Calculated properties

LiHfRhSn (space group F-43m) by PBEsol => low-frequency dielectric constant 27